First-principles data

optB86b-vdW predicts that InAcSe2 in I41/amd has a ΔE_f of -1.34 eV atom⁻¹.

r²SCAN predicts that Pd3Mg in P63/mmc has a ΔE_f of -0.45 eV atom⁻¹.

r²SCAN predicts that AuCs in P63/mmc has a ΔE_f of -0.36 eV atom⁻¹.

HSE06 gives CuO in C2/c a ΔE_f of -0.66 eV atom⁻¹. As measured, CuO (monoclinic, C2/c) has a formation enthalpy of -157.3 kJ/mol.

r2SCAN+rVV10 gives RbMnP in I4/mmm a ΔE_f of -0.63 eV atom⁻¹.

r2SCAN+rVV10 gives VZr2SrN5 in Pnma a ΔE_f of -1.63 eV atom⁻¹.

r²SCAN predicts that InZn2N in P1 has a ΔE_f of 0.00 eV atom⁻¹.

r²SCAN predicts that Cu2ZnCr8TiS16 in P-4m2 has a ΔE_f of -1.03 eV atom⁻¹.

r2SCAN+rVV10 predicts that RuTi2O7 in Cmc21 has a ΔE_f of -2.34 eV atom⁻¹.

r2SCAN+U gives RhScNiO5 in Cc a ΔE_f of -1.83 eV atom⁻¹.

r2SCAN+rVV10 gives YMnAsTe in Pmmn a ΔE_f of -1.16 eV atom⁻¹.

r²SCAN gives Ir3ScB in Pm-3m a ΔE_f of -0.70 eV atom⁻¹.

r2SCAN+U gives Co2Fe6VO20P3 in P1 a ΔE_f of -2.01 eV atom⁻¹.

r²SCAN gives LiSc2O3 in Cmcm a ΔE_f of -3.21 eV atom⁻¹.

r²SCAN gives In2SiO5 in P21/c a ΔE_f of -2.27 eV atom⁻¹.

r2SCAN+rVV10 predicts that alpha-Bi2Mg3 in P-3m1 has a ΔE_f of -0.31 eV atom⁻¹. Experiment gives Bi2Mg3 (P-3m1) a formation enthalpy of -36.5 kcal/mol.

r²SCAN gives Co6B in Cmcm a ΔE_f of -0.06 eV atom⁻¹.

r²SCAN gives Sn3Si3Bi in P1 a ΔE_f of 0.06 eV atom⁻¹.

r2SCAN+U predicts that Fe2CoF8 in C2/m has a ΔE_f of -2.51 eV atom⁻¹.

HSEsol gives InBaLiP2 in P21/c a ΔE_f of -0.88 eV atom⁻¹.

r²SCAN predicts that Ti4Ru3Cu3 in P21/m has a ΔE_f of -0.52 eV atom⁻¹.

r²SCAN gives NiCo2B2 in Pnnm a ΔE_f of -0.23 eV atom⁻¹.

r2SCAN+rVV10 gives Ca2PbTe3 in Immm a ΔE_f of -1.43 eV atom⁻¹.

r²SCAN predicts that MoSc2N in P4mm has a ΔE_f of -1.07 eV atom⁻¹.

r2SCAN+rVV10 predicts that FeMn2Nb3Si3 in Amm2 has a ΔE_f of -0.60 eV atom⁻¹.

r2SCAN+rVV10 predicts that Ga2Hg5S8 in I-4m2 has a ΔE_f of -0.41 eV atom⁻¹.

r²SCAN gives TaCuBaTe4 in I222 a ΔE_f of -0.78 eV atom⁻¹.

r2SCAN+rVV10 gives Mg3AsP in P3m1 a ΔE_f of -0.77 eV atom⁻¹.

r2SCAN+U+rVV10 predicts that TiO4S in P212121 has a ΔE_f of -2.20 eV atom⁻¹.

LAK gives Sr2Mg3ZnP4 in P-3m1 a ΔE_f of -1.05 eV atom⁻¹.

r²SCAN gives MnPd4H in P4/mmm a ΔE_f of -0.28 eV atom⁻¹.

r2SCAN+rVV10 gives VAlSeS3 in P-1 a ΔE_f of -0.93 eV atom⁻¹.